Calculated properties

Li3TlTiS4 [P-43m, cubic], Eu incorporated on the Li sublattice
functional: r2SCAN+rVV10 with HSE06 band edges
unpaired electron number in the q = +2 state: 6
unpaired electron number in the q = +1 state: 7
unpaired electron number in the q = 0 state: 8
unpaired electron number in the q = -1 state: 7

kyanite-type Al2GeO5 [P-1], Al vacancy, site 2i at 0.04 0.32 0.3
functional: r2SCAN with HSE06 band edges
remark: further charges may be stable
unpaired electron number in the q = -1 state: 2
unpaired electron number in the q = -2 state: 1
unpaired electron number in the q = -3 state: 0.00

PbSb2O6-type CaSb2O6 [P-31m], N on O's site
functional: r2SCAN with HSE06 band edges
remark: further charges may be stable
unpaired electron number in the q = 0 state: 1
unpaired electron number in the q = -1 state: 0.00

praseodymium indate perovskite, Mg incorporated on the In sublattice
functional: r2SCAN with HSE06 band edges
unpaired electron number in the q = +1 state: 0.00
unpaired electron number in the q = 0 state: 1
unpaired electron number in the q = -1 state: 0.00

chalcopyrite copper indium telluride, In self-interstitial
functional: r2SCAN+rVV10 with HSE06 band edges
unpaired electron number in the q = +2 state: 1
unpaired electron number in the q = +1 state: 0.00
unpaired electron number in the q = -1 state: 0.00

h-boron nitride [P6_3/mmc, hexagonal], B-on-N antisite defect
functional: r2SCAN+rVV10 with HSE06 band edges
unpaired electron number in the q = +2 state: 0.00
unpaired electron number in the q = +1 state: 1
unpaired electron number in the q = 0 state: 0.00
unpaired electron number in the q = -1 state: 1
unpaired electron number in the q = -2 state: 0.00

tetragonal yttrium niobate, F incorporated on the O sublattice
functional: r2SCAN with HSE06 band edges
unpaired electron number in the q = +1 state: 0.00
unpaired electron number in the q = 0 state: 1
unpaired electron number in the q = -1 state: 0.00

antifluorite Na2Se [Fm-3m], V on Na's site
functional: r2SCAN+rVV10 with HSE06 band edges
unpaired electron number in the q = +2 state: 2
unpaired electron number in the q = +1 state: 3
unpaired electron number in the q = 0 state: 4

Ba8Al10O5(BO3)12 [P-1, triclinic], vacancy on the B sublattice, site 2i at 0.07 0.43 0.33
functional: r2SCAN with HSE06 band edges
remark: further charges may be stable
unpaired electron number in the q = +1 state: 0.00
unpaired electron number in the q = -1 state: 0.00
unpaired electron number in the q = -2 state: 1
unpaired electron number in the q = -3 state: 0.00

Bi3In5S12 [C2/m, monoclinic], S-on-In antisite defect, site 2a at 0 0 0
functional: r2SCAN with HSE06 band edges
unpaired electron number in the q = +1 state: 0.00
unpaired electron number in the q = 0 state: 1
unpaired electron number in the q = -1 state: 0.00

Bi2GeO5 [Cmc21], Bi vacancy
functional: r2SCAN with HSE06 band edges
remark: further charges may be stable
unpaired electron number in the q = +3 state: 2
unpaired electron number in the q = +2 state: 1
unpaired electron number in the q = +1 state: 2
unpaired electron number in the q = -3 state: 0.00

zinc azide [P2_1/c, monoclinic], vacancy on the N sublattice, site 4e at 0.41 0.57 0.82
functional: r2SCAN+rVV10 with HSE06 band edges
unpaired electron number in the q = +1 state: 0.00
unpaired electron number in the q = 0 state: 1
unpaired electron number in the q = -1 state: 0.00

delafossite AgInO2 [R-3m], Ag on In's site
functional: r2SCAN with HSE06 band edges
unpaired electron number in the q = +2 state: 0.00
unpaired electron number in the q = +1 state: 1
unpaired electron number in the q = 0 state: 2
unpaired electron number in the q = -1 state: 1

C7H10Al3FNO12P3 [P-1, triclinic], vacancy on the F sublattice
functional: r2SCAN+rVV10 with HSE06 band edges
remark: further charges may be stable
unpaired electron number in the q = +1 state: 0.00
unpaired electron number in the q = 0 state: 1

monoclinic barium orthotitanate, La incorporated on the Ba sublattice, site 4e at 0.03 -0.0 0.3
functional: r2SCAN with HSE06 band edges
unpaired electron number in the q = +1 state: 0.00
unpaired electron number in the q = 0 state: 1
unpaired electron number in the q = -1 state: 0.00

ScSb3Te6 [R-3m, rhombohedral], Sn incorporated on the Sb sublattice
functional: r2SCAN+rVV10 with HSE06 band edges
remark: further charges may be stable
unpaired electron number in the q = 0 state: 1
unpaired electron number in the q = -1 state: 0.00

monoclinic zirconia, Al incorporated on the Zr sublattice
functional: r2SCAN with HSE06 band edges
remark: further charges may be stable
unpaired electron number in the q = +2 state: 1
unpaired electron number in the q = 0 state: 1
unpaired electron number in the q = -1 state: 0.00

Föppl-structure lithium peroxide, Cl incorporated on the O sublattice
functional: r2SCAN with HSE06 band edges
unpaired electron number in the q = +1 state: 0.00
unpaired electron number in the q = 0 state: 1
unpaired electron number in the q = -1 state: 0.00

Mg2CdZnSe4 [I-42m, tetragonal], Li incorporated on the Cd sublattice
functional: r2SCAN+rVV10 with HSE06 band edges
remark: further charges may be stable
unpaired electron number in the q = 0 state: 1
unpaired electron number in the q = -1 state: 0.00

AgInW2O8 [P2/c], Ag on In's site
functional: r2SCAN with HSE06 band edges
remark: further charges may be stable
unpaired electron number in the q = -1 state: 1
unpaired electron number in the q = -2 state: 0.00

Ga2Al2As2O9 [Pbam, orthorhombic], Si incorporated on the Ga sublattice
functional: r2SCAN with HSE06 band edges
unpaired electron number in the q = +1 state: 0.00
unpaired electron number in the q = 0 state: 1
unpaired electron number in the q = -1 state: 0.00

BaHf2O5 [C2/m], interstitial Hf
functional: r2SCAN with HSE06 band edges
remark: further charges may be stable
unpaired electron number in the q = +4 state: 0.00
unpaired electron number in the q = +3 state: 1
unpaired electron number in the q = +2 state: 0.00

wurtz-stannite Cu2HgSiS4, Cu-on-Si antisite defect
functional: r2SCAN with HSE06 band edges
remark: further charges may be stable
unpaired electron number in the q = 0 state: 1
unpaired electron number in the q = -1 state: 2
unpaired electron number in the q = -2 state: 1

Sc2WO6 [P4_2/mnm, tetragonal], Zr incorporated on the Sc sublattice
functional: r2SCAN with HSE06 band edges
remark: further charges may be stable
unpaired electron number in the q = +1 state: 0.00
unpaired electron number in the q = 0 state: 1

β-germanium diselenide [P2_1/c, monoclinic], interstitial H
functional: r2SCAN+rVV10 with HSE06 band edges
unpaired electron number in the q = +1 state: 0.00
unpaired electron number in the q = 0 state: 1
unpaired electron number in the q = -1 state: 0.00

Ba4O3 [P-43m, cubic], C incorporated on the O sublattice
functional: r2SCAN+rVV10 with HSE06 band edges
unpaired electron number in the q = 0 state: 2
unpaired electron number in the q = -1 state: 1
unpaired electron number in the q = -2 state: 0.00

ordered SrSe0.25S0.75 [C2/m, monoclinic], F incorporated on the S sublattice, site 4i at 0.25 0 0.75
functional: r2SCAN+rVV10 with HSE06 band edges
unpaired electron number in the q = +1 state: 0.00
unpaired electron number in the q = 0 state: 1

Li4InAsO6 [C2], O vacancy, site 4c at 0.22 0.15 0.28
functional: r2SCAN with HSE06 band edges
remark: further charges may be stable
unpaired electron number in the q = +2 state: 0.00
unpaired electron number in the q = 0 state: 0.00
unpaired electron number in the q = -1 state: 1
unpaired electron number in the q = -2 state: 0.00

monoclinic lanthanum tantalate [P2_1/c, monoclinic], Ti incorporated on the Ta sublattice
functional: r2SCAN with HSE06 band edges
unpaired electron number in the q = +2 state: 1
unpaired electron number in the q = +1 state: 0.00
unpaired electron number in the q = -1 state: 0.00
unpaired electron number in the q = -2 state: 1

Ca8AsP3I4 [R-3m, rhombohedral], As-on-P antisite defect
functional: r2SCAN+rVV10 with HSE06 band edges
unpaired electron number in the q = +1 state: 1
unpaired electron number in the q = 0 state: 0.00

wolframite-type indium vanadate, In self-interstitial
functional: r2SCAN with HSE06 band edges
remark: further charges may be stable
unpaired electron number in the q = +3 state: 0.00
unpaired electron number in the q = +2 state: 1

Ru3Al2Si3 [P-1, triclinic], Ru-on-Al antisite defect, site 2i at 0.05 0.64 0.27
functional: r2SCAN with HSE06 band edges
unpaired electron number in the q = 0 state: 1
unpaired electron number in the q = -2 state: 1